Calculated properties

compound & space group & system & method & volume [Å³ per atom] \\
\hline
cadmium zinc oxide CdZnO$_{2}$ & R3m & +2% [0001] uniaxial strain & PET-OMat-S (machine-learned potential) & 15 \\